1. ordered Ga$_{0.5}$Al$_{0.5}$As$_{0.25}$P$_{0.75}$ in Fmm2, #42: SevenNet-l3i5 (machine-learned potential) bulk modulus 77 GPa
2. ordered In$_{0.25}$Al$_{0.75}$N in P3m1, #156, neutral indium vacancy defect, 32-atom host supercell: GGA-PBEsol mean outward relaxation of the nearest neighbours around the defect 0.064 angstrom, maximum change in position of a host atom 0.193 angstrom
3. HfTaNbC$_3$ (0 1 0) in Imm2, #44, 9.0 Å slab: r²SCAN work function 3.4 eV
4. antifluorite Li$_2$Te (1 1 1), 11.3 Å slab: SevenNet-0 (machine-learned potential) surface formation energy 0.2 J/m^2
5. BiSb$_3$Te$_6$ in Pm, #6, freestanding sheet, 1 layer thick: PBE+D3(BJ) cleavage energy 0.5 J/m^2
6. ordered Ga$_{0.5}$Al$_{0.5}$N in P3m1, #156, neutral gallium vacancy defect (site 1 of 2), 32-atom simulation cell, with respect to the elemental phases: LDA (remark: doubtful: it includes the strain energy of another functional's geometry) defect formation enthalpy ΔH$_f$ 7.7 eV
7. ordered In$_{0.5}$Ga$_{0.5}$N (11$\bar{2}$0) in R3m, #160, 5.1 Å slab: HSE06@PBE electron affinity χ 4.5 eV
8. CoAuSi2 in Pmn21, (100) surface, 5.3 Å film: vdW-DF-cx work function 4.5 eV
9. eta2-AlCu in C2/m, neutral Al vacancy (next to 6 Al and 6 Cu), 30-atom cell: r²SCAN density of states N(E) averaged over approximately E$_F$ ± 0.4 eV 0.226 states/eV per atom
10. ZnSiN2 in P3m1, Ge substituting for N (next to 3 Si and 1 Zn), 1 in 18: GGA-PBE (remark: doubtful) total spin moment per cell 0.279 μ_B, largest on-site spin moment 0.021 μ_B
11. alpha-As$_2$Te$_3$ in C2/m, #12: r2SCAN+D3(BJ) unit cell dimension a 14.56 angstrom, b 4.019 angstrom, lattice constant c 9.953 angstrom, ρ 6.099 g cm⁻³, average nearest-neighbor distance 2.706 angstrom, conventional-cell β 95.02 degrees; vs experiment: a = 14.4 Å (300 K, on the paper's own axes), density 6.25 g/cm³ (monoclinic)
12. C16 Zr$_2$Fe (1 0 1), 8.3 Å slab: BLYP work function 2.8 eV